First-principles data

We ran HSE06 on ReAlSi (I4mm) and found that its computed energy band gap is 0.79 eV.

When H1 Nb4 Re2 V2 (Imm2, No. 44) (nonmagnetic calculation) is calculated with r2SCAN, the computed energy band gap is 0.00 eV.

We ran HSE06 on O9 Sm1 Ta3 (Pmc2_1, No. 26) (remark: 4f levels left out) and found that its computed energy band gap is 4.38 eV.

We ran r²SCANh on Al2 N3 Y1 (Cmc2_1, No. 36) and found that its computed energy band gap is 3.32 eV.

When Al1 Be1 Ga1 O4 (Pnma, No. 62) is calculated with r2SCAN, the computed energy band gap is 5.46 eV.

When Ca4 N4 Ti1 (P-1, No. 2) is calculated with HSE06, the computed energy band gap is 2.48 eV.

When Ac2AsP (P63/mmc) is calculated with G0W0 with spin-orbit coupling, the computed energy band gap is 0.55 eV.

We ran HSE06 on cristobalite-like boron orthophosphate and found that its computed energy band gap is 9.59 eV.

We ran HSE06 on PbHfN2 (P-3m1) and found that its computed energy band gap is 0.90 eV.

We ran HSE06 on Ba16 Cu1 O48 Sr7 U8 (P-1, No. 2) and found that its computed energy band gap is 3.15 eV.

When Mn1 O3 V2 (Cmcm, No. 63) is calculated with HSE06, the computed energy band gap is 2.84 eV.

When AgTh2Nb3O12 (C2/c) is calculated with HSE06, the computed energy band gap is 4.30 eV.